HSE06 hybrid DFT gives a pair made of zinc replacing aluminum and zinc replacing aluminum in w-AlN (charge +1, spin 3/2, about Cs symmetry, nucleus: Al with 4 N at 1.86 to 1.89 Å, 1.89 Å from the atom with the most spin) (remark: the isotropic part lacks core polarization) a ²⁷Al isotropic hyperfine coupling constant of -16.0 MHz and a ²⁷Al anisotropic hyperfine constant b (A∥ = a + 2b) of 0.51 MHz.
r2SCAN meta-GGA gives Si3Ge (P-4m2) with Tl on 2.08% of the Si sites (7.5×10²⁰ cm⁻³) (ordered alloy, periodic array of neutral dopants, site beside 2 Si and 2 Ge, at the undoped r2SCAN lattice, site symmetry mm2) (remark: not checked against measurements; another form is close in energy, and other methods may prefer it) a change in the Fermi level's distance below the VBM on including SOC (rigid bands of the undoped host holding as many holes) of 0.036 eV.
HSE06 hybrid DFT predicts that substitutional N on an O site near the amorphous Al2O3/amorphous InGaZnO4 interface (0.6 Å into the amorphous InGaZnO4 from interface 2, at a site bonded to 1 Al + 1 Ga + 1 In) (remark: one site in one model; this method missed its lab check) has an isotropic 14N hyperfine parameter at the most spin-polarized atom in charge state +3 of 21.2 MHz.
B3LYP-D4/C-PCM gives the intermediate that forms as HF cleaves the Si–N bond of an aqueous Si(OH)3-N(CH3)SiH3 cluster representing SiCN (3 further explicit waters, etchant at 1 mol/L, associative path; at this point: adduct) a Si–N distance to the leaving group of 1.970 Å, an internuclear separation R(Si–F) of the new bond of 1.711 Å and an angle between the newly bound group and the leaving group at the reaction center of 178 deg.
r2SCAN meta-GGA gives an O atom (bonded to 1 Ga and 3 Zn at 1.89 to 2.09 Å) (the highest in coupling of 3 such) in amorphous Ga-Zn-O with Ga:Zn = 1:2 (defect-free, quenched sample 5) (remark: such values missed their lab check; a learned potential made the glass) a ¹⁷O C_Q of 3.15 MHz and an EFG tensor asymmetry of 0.34.
r2SCAN+rVV10 gives a single Cu adatom on the Ta(110) surface whose outermost layer is one-quarter Bi (remark: the adatom is metastable, as it's lower once it enters or rearranges the surface; probably depends on the cell's size; the added element's arrangement is assumed) a closest Ta separation at the energetically most favourable adsorption site of 2.56 Å, a perpendicular height over the clean surface's highest atom, in the most favorable site of 1.01 Å, a Bader charge at the most stable site of -0.42 e and an abs(ms) of the adatom from Hirshfeld partitioning, lowest-energy adsorption site of 0.00 μ_B.
r2SCAN+rVV10 gives the reaction O-H* + O-TiCl3* → (O)2TiCl2* + HCl (later ligand exchange; following O-H* + TiCl4 → O-TiCl3* + HCl; the grafted Ti is bonded to two O and one OH of the surface) on hydroxylated m-HfO2(001) (7.6 bridging OH nm⁻²) (1.06 nm² cell) a shift in the cell's dipole toward the vacuum after the step and purge of any gaseous product, referenced to the pre-step surface of 0.28 e Å.
rev-vdW-DF2 predicts that an ordered monolayer of the carboxylic acid C9H18O2 (R-COOH → RCOO* + H*, R = octyl, H* on a surface anion) on rutile GeO2, clean (110) surface (2.8 molecules per nm², 1 per cell) (remark: not checked against measurements; sensitive to the slab's thickness) has a reaction energy per molecule relative to the uncoated surface and gas-phase molecules (negative = favorable) of -2.52 eV and an energy change per unit area on reaction of the gas with the uncoated surface (negative if energy is released) of -7.1 eV/nm².
optB88-vdW//rev-vdW-DF2 gives Al(iPr2AMD)(CH3)2 adsorbed on CoAl(110) with mixed Al–Co termination (iPr-amd: N,N'-diisopropylacetamidinate) (remark: the same calculation in rev-vdW-DF2 missed its lab check on binding energies) a Gibbs free energy change on adsorption (harmonic) at 200 °C and 10 Pa of 0.27 eV.
PBE0-D3(BJ) on r2SCAN+rVV10 geometries gives the reaction Zn-O + H2 → Zn-H + H-O of one molecule with one Zn-O bond in amorphous ZnSnO3 (at one 2.06 Å bond picked as typical, with the attacked Zn bonded to 5 O, and the leaving O to 2 Sn and 2 Zn at angles of 104°, 109° and 110° to the bond) (remark: not checked against measurements; a learned potential made the glass; the search is unsure in glasses with a metal) a pre-reactive complex energy relative to the separated reactants (free molecule and empty glass) of 0.73 eV.
RPBE//rev-vdW-DF2 gives Al(iPr-amd)(C2H5)2* → Al(C2H5)2* + iPr-amd* over Al-terminated NiAl(100) (iPr-amd: N,N'-diisopropylacetamidinate) (remark: this method puts whole depositions too far uphill; a bond is so stretched that an adsorbate may be little more than its pieces) a reaction energy with each species adsorbed separately of -1.50 eV.
optB88-vdW//rev-vdW-DF2 gives Mo(N(CH3)2)4(NH2)* → Mo(N(CH3)2)4* + NH2* over Mo/N-terminated β-Mo2N(001) (remark: the same calculation in rev-vdW-DF2 missed its lab check) a transition-state energy relative to the adsorbed reactant of 0.92 eV.